PbZrO3 (Pbam), Ge on O's site
functional: r²SCAN, against HSE06's band edges
photon energy ħω_max at the maximum of the defect emission band: 1.92 eV
classical capture barrier: 1.30 eV

Al4Co2Nb (R-3m, no. 166)
functional: r2SCAN
net spin moment: 0.00 μB/atom

thallium indium sulfide-III (P6_3/mmc, no. 194)
functional: r²SCAN+rVV10
density: 6.71 g/cm³
decomposition energy (negative if stable): -30 meV atom⁻¹
E_coh: 3.50 eV atom⁻¹

MnFe14Al (Cmmm), neutral Fe vacancy
functional: r2SCAN
vacancy-induced change in total magnetic moment: -1.29 μ_B